DFT results

compound & space group & case & theory & result & measured \\
\hline
SnBeLiF7 & P2_1/c & - & r2SCAN+rVV10 & static dielectric constant 4 & - \\
MgSr2P2 & Ibam & - & r2SCAN+rVV10 & calculated E_gap 1.6 eV & - \\
Zn2SiSe4 & I-4 & - & HSE06 hybrid DFT & calculated E_gap 2.8 eV & - \\
KNbO3 (potassium niobate) & R-3 & - & r2SCAN meta-GGA & theoretical density 3.93 g cm⁻³; cohesive energy of the solid 5.91 eV atom⁻¹ & KNbO3 (perovskite type): density = 4.62 g/cm³ (X-ray cell volume) \\
GaRaSiH & P3m1 & - & r2SCAN meta-GGA & total magnetic moment per atom 0.0 Bohr magnetons per atom & - \\
Zr5BP3 & P6_3/mcm & - & a learned potential, Reuss's bound at 300 K, on a structure that the potential relaxed and DFT didn't & MLFF Reuss bound on the bulk modulus at T = 300 K 161.9 GPa & - \\
Ti2Ir2ZnSn2 & P-4m2 & - & r2SCAN meta-GGA & formation energy -0.6 eV atom⁻¹ & - \\
Hg3SiF6 & C2/m & - & rev-vdW-DF2 & theoretical density 7.44 g cm⁻³; energy relative to competing phases -57 meV atom⁻¹ & - \\
Ca4N2S & Fd-3m & gap: own, wavelength: 589, thickness: 500 & r2SCAN with independent particles and r2SCAN's gap & spread in the absorption edge across light polarizations 0.00 eV; linear absorption coefficient at a wavelength of 589 nm 0.00 per μm; theoretical maximum solar cell efficiency for a film 500 nm thick 5.7 %; high-frequency dielectric constant ε∞ in the independent-particle approximation 4.78 & - \\
Rh2BaC & P4/mmm & - & PBEsol with the coupling to phonons & electronic specific heat coefficient γ 4.42 mJ/(mol K²) & - \\
GaLuLi2 & Fm-3m & - & r2SCAN meta-GGA & V/N 17 Å^3/atom & - \\
Nb2CP & P6_3/mmc & - & r2SCAN+rVV10, from the Fermi surface & mean plasma frequency 5.21 eV & - \\